Calculated properties

amorphous SiO2 dried to 1.4 free OH per nm², with strained Si atoms exposed, reaction O-H* + GeCl4 → O-GeCl3* + HCl, 1.45 nm² supercell, gas pressure 10 Pa; transition-state theory on r2SCAN+rVV10 (remark: this method missed its lab check on sticking probabilities; one patch of a glass that a learned potential made; the slab has a lower form); Arrhenius activation energy of the reaction from the adsorbed state (250 °C) 0.98 eV; log10 of the prefactor of the reaction from the adsorbed state in s⁻¹ (250 °C) 11.6; log10 of the rate constant of the reaction from the adsorbed state in s⁻¹ (250 °C) 2.1; log10 of the reverse rate constant in s⁻¹ (250 °C) 3.1; log10 of the reaction probability per collision (250 °C) -9.5
amorphous Si3N4 surface with 4.3 NH2 nm⁻² and 4.3 NH nm⁻², reaction [C5H7O2]* + Mo(cht)(CO)3 → [C5H7O2]Mo(cht)(CO)2* + CO (Mo(cht)(CO)3 = tricarbonyl(cycloheptatriene)molybdenum) at a full inhibitor layer of acetylacetone (enol) (bound by Hacac + NH2* → C5H7O2* + NH3; 3.4 per nm²), less one molecule per cell,, 1.16 nm² supercell, gas pressure 10 Pa; transition-state theory on HSE06-D3(BJ)//r2SCAN+rVV10 (remark: not checked against measurements; an unconfirmed saddle; its edge-sharing tetrahedra may be unusually reactive; one patch of a glass that a learned potential made; the slab has a lower form; with estimated vibrations); Arrhenius activation energy of the reaction from the adsorbed state (250 °C) 1.56 eV; log10 of the rate constant of the reaction from the adsorbed state in s⁻¹ (250 °C) -1.7; log10 of the reverse rate constant in s⁻¹ (250 °C) 7.6; log10 of the reaction probability per collision (250 °C) -14.0
Ru(0001) (clean surface), reaction HfCp(NMe2)3 → C11H22HfN3* + H* (by C-H scission; HfCp(NMe2)3 = (cyclopentadienyl)tris(dimethylamido)hafnium) at a full inhibitor layer of pyridine (bound by pyridine → pyridine*; 2.5 per nm²), 1.57 nm² supercell, gas pressure 10 Pa; transition-state theory on rev-vdW-DF2//r2SCAN+rVV10 (remark: not checked against measurements; an unconfirmed saddle; with estimated vibrations); Arrhenius activation energy of the reaction from the adsorbed state (250 °C) 0.85 eV; log10 of the rate constant of the reaction from the adsorbed state in s⁻¹ (250 °C) 0.2; log10 of the reaction probability per collision (250 °C) -12.2